Simulation summary

monoclinic NaAuBaSe$_2$ [P2/c, monoclinic] / DFT (PBEsol) / ε$_s$: 12
KInH2 [Cmcm] / SG4 (remark: doubtful) / ε$_s$: 11